First-principles data

Calculations on CuB2S4O16 (P-1) (at 300 K) with r²SCAN yield a Λ$_{median}$ of heat-carrying phonons of 9.7 nm and a median lifetime of the phonons responsible for heat conduction of 4.4 ps. With r²SCAN+U, we obtain for CoMgO$_{12}$P$_4$ (C2/c) (temp. 600 K) a Λ$_{median}$ of heat-carrying phonons of 5.6 nm, a median group velocity of heat-carrying phonons of 3.1 km s⁻¹ and a median lifetime of the phonons responsible for heat conduction of 1.9 ps. Calculations on B$_3$Ga$_2$Li$_2$O$_9$Rb (P2/c) (temp. 300 K) with r²SCAN yield a Λ$_{median}$ of heat-carrying phonons of 11 nm and a median lifetime of the phonons responsible for heat conduction of 4.7 ps. Calculations on EuK$_3$O$_8$P$_2$ (P2$_1$/m) (temp. 300 K) with r²SCAN yield a Λ$_{median}$ of heat-carrying phonons of 6.8 nm and a median lifetime of the phonons responsible for heat conduction of 2.7 ps. With r²SCAN, we obtain for AgCuZnF6 (P-31c) (at 300 K) a Λ$_{median}$ of heat-carrying phonons of 7.6 nm, a median group velocity of heat-carrying phonons of 1.7 km s⁻¹ and a median lifetime of the phonons responsible for heat conduction of 3.9 ps. Calculations on LaO$_9$Ta$_3$ (Pnma) (temp. 300 K) with r²SCAN yield a Λ$_{median}$ of heat-carrying phonons of 5.7 nm and a median lifetime of the phonons responsible for heat conduction of 1.7 ps. Calculations on CoSeO4·H2O (C2/c) (at 300 K) with r²SCAN+U yield a Λ$_{median}$ of heat-carrying phonons of 20 nm and a median lifetime of the phonons responsible for heat conduction of 7.5 ps. With r²SCAN, we obtain for B$_2$O$_4$Sr (Pbcn) (temp. 300 K) a Λ$_{median}$ of heat-carrying phonons of 7.5 nm and a median lifetime of the phonons responsible for heat conduction of 2.1 ps. Calculations on BeF$_6$KY (P2$_1$/m) (temp. 300 K) with r²SCAN yield a Λ$_{median}$ of heat-carrying phonons of 2.5 nm and a median lifetime of the phonons responsible for heat conduction of 1.1 ps. With r²SCAN, we obtain for garnet-type Ca$_3$Ge$_3$O$_{12}$Rh$_2$ (temp. 600 K) a Λ$_{median}$ of heat-carrying phonons of 28 nm, a median group velocity of heat-carrying phonons of 3.4 km s⁻¹ and a median lifetime of the phonons responsible for heat conduction of 7.3 ps. Calculations on CdK$_2$O$_7$P$_2$ (C2/c) (temp. 300 K) with r²SCAN yield a Λ$_{median}$ of heat-carrying phonons of 6.9 nm and a median lifetime of the phonons responsible for heat conduction of 3.0 ps. Calculations on H$_3$In$_2$O$_9$P$_3$ (P6$_3$/m) (temp. 300 K) with r²SCAN yield a Λ$_{median}$ of heat-carrying phonons of 31 nm and a median lifetime of the phonons responsible for heat conduction of 13 ps. Calculations on NaPrSe₂O₈ (P1̄, no. 2) (300 K) with r²SCAN yield a Λ$_{median}$ of heat-carrying phonons of 10 nm and a median lifetime of the phonons responsible for heat conduction of 3.9 ps. With r²SCAN, we obtain for Ba$_3$C$_3$N$_3$Rh (P6$_3$/m) (temp. 300 K) a Λ$_{median}$ of heat-carrying phonons of 25 nm and a median lifetime of the phonons responsible for heat conduction of 12 ps. With r²SCAN, we obtain for B$_6$Ba$_2$O$_{12}$Sr (R-3c) (temp. 300 K) a Λ$_{median}$ of heat-carrying phonons of 29 nm and a median lifetime of the phonons responsible for heat conduction of 8.7 ps. Calculations on O$_2$Si (P2$_1$/c) (temp. 300 K) with r²SCAN yield a Λ$_{median}$ of heat-carrying phonons of 4.4 nm and a median lifetime of the phonons responsible for heat conduction of 1.0 ps. Calculations on Ba$_2$CCl$_2$N$_2$ (C2/m) (temp. 300 K) with r²SCAN+rVV10 yield a Λ$_{median}$ of heat-carrying phonons of 28 nm and a median lifetime of the phonons responsible for heat conduction of 14 ps. Calculations on B$_3$KO$_6$Zn (P-1) (temp. 300 K) with r²SCAN yield a Λ$_{median}$ of heat-carrying phonons of 25 nm. With r²SCAN, we obtain for Ca3N2 (Ia-3) (at 600 K) a Λ$_{median}$ of heat-carrying phonons of 31 nm and a median lifetime of the phonons responsible for heat conduction of 6.8 ps. With r²SCAN, we obtain for SrZr4(PO4)6 (R-3) (at 300 K) a Λ$_{median}$ of heat-carrying phonons of 2.6 nm and a median lifetime of the phonons responsible for heat conduction of 1.4 ps. Calculations on uvarovite garnet Ca$_3$Cr$_2$O$_{12}$Si$_3$ (temp. 300 K) with r²SCAN+U yield a Λ$_{median}$ of heat-carrying phonons of 68 nm, a median group velocity of heat-carrying phonons of 4.7 km s⁻¹ and a median lifetime of the phonons responsible for heat conduction of 13 ps. With r²SCAN+U+rVV10, we obtain for CoO$_8$S$_2$ (C2/m) (temp. 300 K) a Λ$_{median}$ of heat-carrying phonons of 15 nm and a median lifetime of the phonons responsible for heat conduction of 3.4 ps. With r²SCAN, we obtain for CaB2O4 (Pbcn) (at 300 K) a Λ$_{median}$ of heat-carrying phonons of 6.4 nm and a median lifetime of the phonons responsible for heat conduction of 1.4 ps.